{"formula": "tetragonal ordered LiCl0.5Br0.5", "sg": "P-4m2, no. 115", "case": "neutral Cl monovacancy, 32 atoms per supercell", "xc": "DFT (PBEsol)", "net spin magnetisation per cell [Bohr magnetons]": 0.999, "maximum atom-resolved spin moment [Bohr magnetons]": 0.014}
{"formula": "orthorhombic Si2CN4", "sg": "Aea2, no. 41", "case": "Rh at the Si position, dopant: Rh, 12.5%", "xc": "DFT (PBEsol)", "net spin magnetisation per cell [Bohr magnetons]": 1, "maximum atom-resolved spin moment [Bohr magnetons]": 0.345}
{"formula": "trigonal ordered Ga0.75Al0.25BN2", "sg": "P3m1, no. 156", "case": "Hg at the B position (site 1 of 4), dopant: Hg, 25%", "xc": "r2SCAN meta-GGA", "net spin magnetisation per cell [Bohr magnetons]": 1, "maximum atom-resolved spin moment [Bohr magnetons]": 0.858}
{"formula": "HfSnS3Se", "sg": "P-1", "case": "As substituting for S (site 1 of 3), 1 in 12", "xc": "optB86b-vdW", "remark": "doubtful: the moment doesn't fit the electron count, so bands are partly filled on this k-mesh", "net spin magnetisation per cell [Bohr magnetons]": 0.600, "maximum atom-resolved spin moment [Bohr magnetons]": 0.143}
{"formula": "orthorhombic scandium indium aluminum nitride Sc3InAl2N6", "sg": "Pmmm, no. 47", "case": "Ge at the Al position, 1 out of 8", "xc": "r2SCAN meta-GGA", "remark": "doubtful", "net spin magnetisation per cell [Bohr magnetons]": 0.333, "maximum atom-resolved spin moment [Bohr magnetons]": 0.070}
{"formula": "tetragonal ReOCl4", "sg": "I4, no. 79", "case": "neutral Cl monovacancy, 30 atoms per supercell", "xc": "optB86b-vdW", "net spin magnetisation per cell [Bohr magnetons]": 6.002, "maximum atom-resolved spin moment [Bohr magnetons]": 1.193}
{"formula": "K4Re2OCl10", "sg": "Fmmm", "case": "Al substituting for Re, 1 in 4", "xc": "HSE06 hybrid DFT", "remark": "not the ground state", "net spin magnetisation per cell [Bohr magnetons]": 2, "maximum atom-resolved spin moment [Bohr magnetons]": 2.131}
{"formula": "orthorhombic ordered InP0.5As0.5", "sg": "I2_12_12_1, no. 24", "case": "Hg at the In position (site 2 of 3), 1 out of 16", "xc": "DFT-LDA", "remark": "doubtful", "net spin magnetisation per cell [Bohr magnetons]": 0.058, "maximum atom-resolved spin moment [Bohr magnetons]": 0.017}